Crystal	Space group	Case	Theory	Remark	Result	observed
Co3C	Pnma	at 300 K	r²SCAN	metallic, and in good metals electrons carry most of the heat; the lattice part leaves out scattering by electrons, so may be too high	κ_L 4.3 W/(m K); isotopically pure κ_ph 4.3 W/(m K); κ_ph with boundary scattering for 100 nm grains 3.5 W/(m K); lattice thermal diffusivity 1.1 mm²/s; constant-volume heat capacity 3.91 MJ/(m³ K); heat-capacity-weighted relative anharmonic linewidth (% of phonon frequency) 3.3	-
rubidium arsenide RbAs	P212121	-	r²SCAN+rVV10 and r²SCAN	-	ν of the strongest IR band 113 cm⁻¹; maximum IR mode intensity 18.9 km/mol; sum of IR intensities 108 km/mol; highest LO frequency of the IR-active modes 211 cm⁻¹	-
wurtzite zinc(II) sulfide	P63mc	-	r²SCAN	-	mean linear CTE at 300 K 7.2 ppm/K; mean CLTE, 300 K to 1000 K 8.1 ppm/K; coefficient of thermal expansion at 300 K in the full quasiharmonic approximation 7.4 ppm/K; average Gruneisen parameter at 300 K 0.87; rate of pressure rise with temperature at constant volume at 300 K 1.7 MPa/K; relative volume increase due to zero-point motion 0.53 % of volume	linear thermal expansion coefficient 6.2 10⁻⁶/K (wurtzite 2H, 298 K, average coefficient); ZnS (phase not stated): Grüneisen parameter 0.75 (high-temperature value, thermal expansion)
Zn(OH)2	P212121	-	r²SCAN	-	maximum TSM electromechanical coupling k² 6.3 %; maximum e_31,f of a clamped film 0.32 C m⁻²; maximum energy harvesting figure of merit 2.2 GPa	-